First-principles data

Formula & System & Method & Remark & Result \\
\hline
isolated Co adatom on Pd(100) & - & transition-state theory on RPBE with PBEsol's prefactor & the same calculation in r2SCAN+rVV10 missed its lab check on barriers; the slab's magnetism may be an artefact; the prefactor is assumed, and may be tenfold off & single-path rate of place exchange between adatom and surface atom at 25 °C 6000 s⁻¹; single-path rate of place exchange between adatom and surface atom at 100 °C 360000 s⁻¹; single-path rate of place exchange between adatom and surface atom at 250 °C 3.8e+07 s⁻¹; single-path rate of place exchange between adatom and surface atom at 400 °C 5.1e+08 s⁻¹ \\
gas-phase reaction GeCl2(PH3) → GeCl2 + PH3 & - & PBE0-D3(BJ) & - & reactant Ge-P distance to the leaving group 2.592 Å; overall Wiberg-Mayer bond order between the leaving ligand and the rest of the complex 0.61; inverse compliance constant of the breaking bond 42 N/m; Q_Bader(L), L = leaving ligand, reactant geometry 0.18 e; unrelaxed electronic dissociation energy 69 kJ mol⁻¹ \\
normal-density amorphous SiO2 generated by bond switching & reaction Si-O + HF → Si-F + H-O of one molecule with one Si-O bond, for cleavage of one 1.64 Å bond selected for a low transition-state energy, where the attacked Si has 4 O neighbors and the departing O has 2 Si neighbors, with an Si–O–Si angle of 129° & PBE0-D3(BJ) on r2SCAN+rVV10 geometries & the glass is a bond-switching model & computed HOMO–LUMO gap at Γ of the initial molecule-free cell 8.31 eV; computed Γ-point electronic gap of the cell in the initial state (molecule in place, not yet reacted) 8.31 eV; computed cell bandgap at the Γ point after the reaction 8.31 eV \\
the gas-phase addition RuO4 + CH3OH → RuO3(CH3O)(OH) & - & transition-state theory with Eckart tunneling on PW6B95-D3(BJ)//ωB97X-D3(BJ) & not checked against measurements; may be far slower at low pressure & log₁₀ of the second-order rate constant (cm³ molecule⁻¹ s⁻¹) in the infinite-pressure limit at 100 °C -29.4; log₁₀ of the second-order rate constant (cm³ molecule⁻¹ s⁻¹) in the infinite-pressure limit at 200 °C -26.1; log₁₀ of the second-order rate constant (cm³ molecule⁻¹ s⁻¹) in the infinite-pressure limit at 300 °C -23.9; log₁₀ of the second-order rate constant (cm³ molecule⁻¹ s⁻¹) in the infinite-pressure limit at 400 °C -22.3 \\